DFT results

Al2TeO6 (#136), partner: Ag(001), face: (1 0 0); GGA-PBEsol; work of adhesion to Ag(001) (PBEsol): 1.20 J/m2; wetting ratio with the silver (001) surface calculated using the PBEsol functional: 0.54; interface energy with Ag(001) (PBEsol): 1.47 J/m2